First-principles data

[PBE0-D3(BJ)//ωB97X-D3(BJ)] gas-phase dissociative electron attachment e⁻ + RuMeF → RuMe⁻ + F (remark: not checked against measurements): Eth (thermochemical, 0 K) = 3.85 eV
[PBE0-D3(BJ)//ωB97X-D3(BJ)] dissociative electron ionisation of an isolated Co(CO)3 molecule into Co(CO)2⁺, neutral CO and 2 outgoing electrons (remark: not checked against measurements): Eth (thermochemical, 0 K) = 8.28 eV
[ωB97M-V//ωB97X-D3(BJ)] gas-phase dissociative electron attachment e⁻ + Se(iPr)Cl → Se(iPr) + Cl⁻ (remark: not checked against measurements): Eth (thermochemical, 0 K) = -0.88 eV
[PBE0-D3(BJ)//ωB97X-D3(BJ)] the gas-phase dissociative electron attachment e⁻ + Ta(GeH3)Cl4 → TaCl4⁻ + GeH3 (remark: not checked against measurements; a ground state's spin is unsure): Eth (thermochemical, 0 K) = 0.02 eV
[PBE0-D3(BJ)//ωB97X-D3(BJ)] the gas-phase dissociative ionization e⁻ + HtBu-amd → (CH3)2CNHC(CH3)NC(CH3)3 + CH3⁺ + 2 e⁻, parent molecule: N,N'-di-tert-butylacetamidine: Eth (thermochemical, 0 K) = 13.31 eV
[B2GP-PLYP-D3(BJ)//ωB97X-D3(BJ)] ion-pair production in the gas phase (e + PbF4 → PbF3⁺ + F⁻ + e) (remark: not checked against measurements): Eth (thermochemical, 0 K) = 10.53 eV
[ωB97M-V//ωB97X-D3(BJ)] the gas-phase dissociative electron attachment e⁻ + VO(NH2)2 → V(NH2)2⁻ + O (remark: not checked against measurements; unsure, as CCSD(T) disagrees; a ground state's spin is unsure): Eth (thermochemical, 0 K) = 6.15 eV
[B2GP-PLYP-D3(BJ)//ωB97X-D3(BJ)] gas-phase dissociative ionization e⁻ + MnCp(NH2) → MnCp⁺ + NH2 + 2 e⁻ (remark: not checked against measurements): Eth (thermochemical, 0 K) = 9.98 eV
[r2SCAN-D4//ωB97X-D3(BJ)] the gas-phase ion-pair formation e⁻ + SiMe3(NHtBu) → SiMe2(NHtBu)⁺ + CH3⁻ + e⁻ (remark: not checked against measurements): Eth (thermochemical, 0 K) = 9.17 eV
[ωB97M-V//ωB97X-D3(BJ)] gas-phase dissociative ionization e⁻ + ScH(NHMe)2 → Sc(NHMe)2⁺ + H + 2 e⁻ (remark: not checked against measurements): Eth (thermochemical, 0 K) = 8.69 eV
[ωB97M-V//ωB97X-D3(BJ)] the gas-phase dissociative ionization e⁻ + LaHEt2 → LaEt2⁺ + H + 2 e⁻ (remark: not checked against measurements): Eth (thermochemical, 0 K) = 7.66 eV
[ωB97M-V//ωB97X-D3(BJ)] gas-phase dissociative electron attachment e⁻ + Rh(EtCp)(CO) → Rh(EtCp)⁻ + CO (remark: not checked against measurements; a ground state's spin is unsure): Eth (thermochemical, 0 K) = 1.27 eV
[PBE0-D3(BJ)//ωB97X-D3(BJ)] gas-phase dissociative ionization e⁻ + MoCpCl(CO)2 → MoCpCl(CO)⁺ + CO + 2 e⁻ (remark: not checked against measurements; a ground state's spin is unsure): Eth (thermochemical, 0 K) = 8.56 eV
[r2SCAN-D4//ωB97X-D3(BJ)] the gas-phase dissociative ionization e⁻ + RhH(CO) → RhH + CO⁺ + 2 e⁻ (remark: not checked against measurements): Eth (thermochemical, 0 K) = 16.22 eV
[B2GP-PLYP-D3(BJ)//ωB97X-D3(BJ)] gas-phase dissociative electron attachment e⁻ + Ti(OEt)3 → Ti(OEt)2 + OEt⁻ (remark: not checked against measurements): Eth (thermochemical, 0 K) = 3.04 eV
[PBE0-D3(BJ)//ωB97X-D3(BJ)] gas-phase dissociative ionization e⁻ + Al(dmae) → Al⁺ + dmae + 2 e⁻, dmae: 2-dimethylaminoethoxo (remark: not checked against measurements): Eth (thermochemical, 0 K) = 11.10 eV
[r2SCAN-D4//ωB97X-D3(BJ)] gas-phase dissociative electron attachment e⁻ + Nb(OMe)2 → Nb(OMe)⁻ + OCH3 (remark: not checked against measurements): Eth (thermochemical, 0 K) = 4.48 eV
[r2SCAN-D4//ωB97X-D3(BJ)] gas-phase electron-impact dissociative ionization C2H3Cl + e⁻ → H⁺ + CHClCH + 2e⁻, parent molecule: chloroethylene: Eth (thermochemical, 0 K) = 18.15 eV
[PBE0-D3(BJ)//ωB97X-D3(BJ)] reaction MoF2Cl(g) + e⁻ → MoFCl(g) + F⁻(g) (remark: not checked against measurements): Eth (thermochemical, 0 K) = 2.01 eV
[r2SCAN-D4//ωB97X-D3(BJ)] ion-pair production in the gas phase (e + MoF3Cl2 → MoF2Cl2⁺ + F⁻ + e) (remark: not checked against measurements): Eth (thermochemical, 0 K) = 9.52 eV
[PBE0-D3(BJ)//ωB97X-D3(BJ)] gas-phase ion-pair formation e⁻ + GaMeCl2 → GaCl2⁻ + CH3⁺ + e⁻ (remark: not checked against measurements): Eth (thermochemical, 0 K) = 10.13 eV
[PBE0-D3(BJ)//ωB97X-D3(BJ)] the gas-phase dissociative electron attachment e⁻ + SiH(NSi2H6) → SiH + NSi2H6⁻ (remark: not checked against measurements): Eth (thermochemical, 0 K) = 1.65 eV
[r2SCAN-D4//ωB97X-D3(BJ)] H atom elimination from Nb(O)H upon gas-phase electron capture to leave the NbO⁻ anion (remark: not checked against measurements): Eth (thermochemical, 0 K) = 1.80 eV
[CCSD(T)//ωB97X-D3(BJ)] gas-phase EI fragmentation GeFCl + e⁻ → [GeF]⁺ + Cl + 2e⁻ (remark: not checked against measurements): Eth (thermochemical, 0 K) = 11.68 eV
[PBE0-D3(BJ)//ωB97X-D3(BJ)] the gas-phase dissociative ionization e⁻ + SiOClBr → SiOCl + Br⁺ + 2 e⁻ (remark: not checked against measurements): Eth (thermochemical, 0 K) = 15.32 eV
[ωB97M-V//ωB97X-D3(BJ)] H atom elimination from CH2FCF3 upon gas-phase electron capture to leave the CF3CHF⁻ anion, parent molecule: 1,1,1,2-tetrafluoroethane (remark: not checked against measurements): Eth (thermochemical, 0 K) = 2.79 eV
[r2SCAN-D4//ωB97X-D3(BJ)] the gas-phase dissociative electron attachment e⁻ + NMe2Pr → nPr + NMe2⁻, parent molecule: N,N-dimethylpropylamine (remark: not checked against measurements): Eth (thermochemical, 0 K) = 2.46 eV
[CCSD(T)//ωB97X-D3(BJ)] reaction SiHFBr(g) + e⁻ → SiHF(g) + Br⁻(g) (remark: not checked against measurements): Eth (thermochemical, 0 K) = -0.67 eV
[B2GP-PLYP-D3(BJ)//ωB97X-D3(BJ)] gas-phase electron-impact dissociative ionization TaCl3Br + e⁻ → Br⁺ + TaCl3 + 2e⁻ (remark: not checked against measurements; includes a large, rough spin-orbit shift; a ground state's spin is unsure): Eth (thermochemical, 0 K) = 15.45 eV
[PBE0-D3(BJ)//ωB97X-D3(BJ)] reaction TeO2F(g) + e⁻ → TeO2(g) + F⁻(g) (remark: not checked against measurements): Eth (thermochemical, 0 K) = -0.66 eV
[r2SCAN-D4//ωB97X-D3(BJ)] the gas-phase dissociative ionization e⁻ + TiCl3(NEtMe) → TiCl2(NEtMe) + Cl⁺ + 2 e⁻ (remark: not checked against measurements): Eth (thermochemical, 0 K) = 17.44 eV
[CCSD(T)//ωB97X-D3(BJ)] Cl atom elimination from AsCl2 upon gas-phase electron capture to leave the AsCl⁻ anion (remark: not checked against measurements): Eth (thermochemical, 0 K) = 1.78 eV